Computed values

Calculations on SrBi₂Te₄ (R3̄m) with r2SCAN+rVV10 yield a frequency of the most intense Raman mode above 50 cm⁻¹ of 107 cm⁻¹, a Raman scattering efficiency of the strongest peak above 50 cm⁻¹ of 54936.8 10⁻⁹ per cm and steradian, a Raman efficiency summed over all non-longitudinal modes above 50 cm⁻¹ of 100923 10⁻⁹ per cm and steradian, an integrated intensity of the strongest Raman mode normalized to the total spectral area of 54 % and a highest Γ-point phonon frequency without LO–TO splitting of 148 cm⁻¹.

With DFT-r2SCAN, we obtain for the (11-20) surface of CaAg3Ga2 (P6/mmm) an electron work function of 4.03 eV.